DFT results

[GLLB-SC] monoclinic Zn2As3I (C2/c, No. 15): electron effective mass m* = 0.26 m_e
[MACE-MPA-0 (machine-learned potential)] TiRuO4 (Pmn21), -2.25% uniaxial strain along [001]: mean atomic volume = 10.8 Å³ per atom
[DFT-LDA] HfSnSSe3 (P3m1), -2% biaxial strain in the (0001) plane (remark: doubtful: the gap is so narrow that the bands may be crossed or inverted): computed lowest direct bandgap = 1.141 eV
[MACE-MPA-0 (machine-learned potential)] monoclinic Cd3In2SnO8 (Cm, No. 8): formation energy = -1.46 eV atom⁻¹
[GLLB-SC] InAlO3 (Imma), +2% biaxial strain in the (010) plane, other dimensions held: computed VBM–CBM gap = 3.33 eV
[DFT (PBE)] ferroelectric LiTaO3 (R3c), -4.5% biaxial strain in the (0001) plane: computed VBM–CBM gap = 3.91 eV; vs experimental value: unstrained LiTaO3 (R3c): band gap = 4.7 eV
[optB88-vdW] L12 zirconium trialuminide: electronic density of states near the Fermi level (within about 0.2 eV) = 0.468 states/eV per atom
[PBE0@PBE] aluminum nitride, atomically thin sheet, +1.6% uniaxial strain along a shortest lattice vector: EA = 1.84 eV